{"compound": "Zr5Si3B", "space_group": "P63/mcm", "method": "DFT-PBE", "crystal density [g/cm³]": 5.80, "ΔE vs. competing phases [meV/atom]": 78, "cohesive energy Ec [eV/atom]": 6.49, "density of states at the Fermi level [per eV per atom]": 0.67}
{"compound": "RbCsO", "space_group": "Pnma, orthorhombic", "method": "r2SCAN+rVV10", "crystal density [g/cm³]": 4.29, "ΔE vs. competing phases [meV/atom]": 39, "cohesive energy Ec [eV/atom]": 2.61}
{"compound": "HgBaBr₂", "space_group": "Fm3̄m, cubic", "method": "r2SCAN+rVV10", "crystal density [g/cm³]": 6.61, "ΔE vs. competing phases [meV/atom]": 135, "cohesive energy Ec [eV/atom]": 3.27}
{"compound": "Fe₂Sr₂O₅", "space_group": "Pmmm, orthorhombic", "method": "DFT-r2SCAN", "crystal density [g/cm³]": 5.34, "cohesive energy Ec [eV/atom]": 5.34, "density of states at the Fermi level [per eV per atom]": 0.144}
{"compound": "MoTlF₄", "space_group": "P4/mmm, tetragonal", "method": "r2SCAN+U", "crystal density [g/cm³]": 5.61}
{"compound": "Mg₂AsN₃", "space_group": "Cmc2₁, orthorhombic", "method": "DFT-r2SCAN", "crystal density [g/cm³]": 3.83, "ΔE vs. competing phases [meV/atom]": -139, "cohesive energy Ec [eV/atom]": 4.10}
{"compound": "FeCs₄O₄", "space_group": "I4̄, tetragonal", "method": "DFT-PBE", "crystal density [g/cm³]": 4.53, "ΔE vs. competing phases [meV/atom]": 17, "cohesive energy Ec [eV/atom]": 3.58}
{"compound": "Ag2BaSiS4", "space_group": "I-42m", "method": "r2SCAN+rVV10", "crystal density [g/cm³]": 4.67, "ΔE vs. competing phases [meV/atom]": -28, "cohesive energy Ec [eV/atom]": 4.28}